First-principles data

V₃Co (Pm-3n) by MACE-MPA-0 (machine-learned potential) → formation energy per atom -0.2 eV/atom
Pd5GeP (P4/mmm) by HSE (remark: without LO-TO splitting) → highest phonon wavenumber at q = 0 (without LO–TO splitting) 342 cm⁻¹
Rb₄Li₂BiSb (Amm2), +3% [001] uniaxial strain by GW (G0W0@r2SCAN) → computed smallest direct gap 1.518 eV
KRbLaYS₄ (P2/m) by MACE-MPA-0 (machine-learned potential) → G_VRH 23.25 GPa, Young's modulus (Voigt–Reuss–Hill average) 57.80 GPa, highest Γ-point phonon frequency of the simulation cell 258.8 cm⁻¹, νH 0.243, longitudinal sound velocity vl (polycrystalline) 4.458 km/s, aggregate shear-wave velocity VS 2.597 km/s
ordered ZrS₁.₅Te₀.₅ (P3m1) by r2SCAN+D3(BJ) → density of states within about 0.2 eV of the Fermi energy 0.208 states/eV per atom
NaK₃TiS₄ (P-43m) by LAK → average electron effective mass 1.32 mₑ
ZrHf₂SSe₅ (P3m1) by TASK → computed bandgap 1.2 eV
KIBr₂ (R-3m) by AM05 → average volume per atom 35 Å3/atom